First-principles data

At the r2SCAN+rVV10 level, PtGa2Cl8 (C2/m) shows an electron effective mass along the b axis of 2.4 mₑ and an electron m* at 10° relative to [101] of 38 mₑ.
According to r²SCAN, tetragonal lithium lead chloride (Li₂PbCl₄) (No. 122) has an ab-plane effective electron mass of 0.73 mₑ and an electron m* (∥ c) of 3.0 mₑ.
According to r2SCAN+rVV10, monoclinic rubidium sodium thorium telluride (Rb₂Na₂ThTe₄) (No. 12) has an electron effective mass along the b axis of 0.44 mₑ and an electron m* (∥ c) of 0.66 mₑ.
At the r²SCAN level, NaPuF5 (P-1) shows an electron effective mass me* along the a direction of 8.2 mₑ.
At the r2SCAN+rVV10 level, orthorhombic barium magnesium sulfide (BaMgS₂) (No. 62) shows an electron effective mass along the b axis of 0.35 mₑ, an electron m* (∥ c) of 0.53 mₑ and an electron effective mass me* along the a direction of 0.86 mₑ.
According to r2SCAN+rVV10, monoclinic cesium thallium osmium chloride (CsTl₂OsCl₈) (No. 10) has an electron m* (∥ c) of 1.6 mₑ and an effective electron mass along a* of 22 mₑ.
According to r²SCAN, monoclinic Gd₄VO₄Se₄ (No. 12) has an electron effective mass along the b axis of 7.0 mₑ and an effective mass of electrons at an angle of 5° to the crystallographic c axis of 16 mₑ.
According to r2SCAN+U, orthorhombic Mn₃TeO₈ (No. 36) has an electron m* (∥ c) of 4.5 mₑ, an electron effective mass along the b axis of 6.8 mₑ and an electron effective mass me* along the a direction of 8.6 mₑ.
At the r2SCAN+U+rVV10 level, monoclinic Hg₃MoTe₂F₆ (No. 12) shows an electron effective mass along the b axis of 0.51 mₑ, an effective mass of electrons at an angle of 27° to the crystallographic c axis of 0.96 mₑ and an electron m* at 17° relative to [101] of 3.6 mₑ.
According to r2SCAN+rVV10, triclinic C₆H₁₀N₂O₂ (No. 2) has an electron m* at 8° relative to [011̄] of 1.9 mₑ, an electron m* at 13° relative to [011] of 5.8 mₑ and an effective electron mass at 12° to the a* axis of 17 mₑ.
According to r2SCAN+U, monoclinic barium dysprosium tungsten oxide (Ba₂DyWO₆) (No. 12) has an electron effective mass me* along the a direction of 0.54 mₑ and an electron effective mass along the b axis of 0.55 mₑ.
At the r²SCAN level, monoclinic KHPO₃F (No. 4) shows an electron effective mass along the b axis of 0.55 mₑ and an effective electron mass m*e (⊥ to that direction) of 0.56 mₑ.
At the r2SCAN+rVV10 level, LaScTe3 (Pnma) shows an electron effective mass me* along the a direction of 0.93 mₑ, an electron effective mass along the b axis of 1.6 mₑ and an electron m* (∥ c) of 1.9 mₑ.
According to r2SCAN+rVV10, monoclinic sodium silver plutonium selenide (Na₃AgPu₂Se₆) (No. 12) has an electron effective mass me* along the a direction of 5.8 mₑ and an electron effective mass along the b axis of 16 mₑ.
At the r²SCAN level, RbLiThO3 (Cmcm) shows an electron effective mass me* along the a direction of 0.46 mₑ, an electron effective mass along the b axis of 0.52 mₑ and an electron m* (∥ c) of 0.63 mₑ.
According to r2SCAN+rVV10, monoclinic cesium rubidium titanium telluride (CsRbTiTe₃) (No. 12) has an electron effective mass along the b axis of 1.1 mₑ and a conduction-band effective mass at 15° from the normal to the (001) plane of 47 mₑ.